Computed values

DFT (PBEsol) run on Cu2GeS2SeTeZn [P1] finished: E_mix (ref. Cu2ZnGeS2Te2 and Cu2ZnGeS2Se2, both C2) = 7.230 meV atom⁻¹